hydrogen interstitial defect in a-Sn-Zn-O, Sn/Zn = 1/1, number of atoms: 155, sample index: 2, Fermi level: CBM, reference: ½H2; DD-PBE0 (remark: a learned potential made the glass; not checked against measurements; includes a lasting rearrangement of the glass); ΔE_f of OH adjacent to two trapped electrons at its lowest-energy site (q = -1) -0.54 eV
the aqueous oxidation of the Ge-Si bond of Ge(SiH3)2(OH)-SiH3 (a cluster model of SiGe) by H2SO5, 3 further explicit waters, etchant at 1 mol/L, its parts already together, one-step oxidation; ωB97M-V/C-PCM//B3LYP-D4 (remark: this method missed its lab check; ωB97M-V's barriers for Ge and SiGe are far above those from measured etch rates); activation free energy at 25 °C (largest rise from the reactants or any earlier minimum) 83.3 kJ/mol; log₁₀(k_TST/s⁻¹) per bond (25 °C, [preassociated etchant] = 1 M) -1.8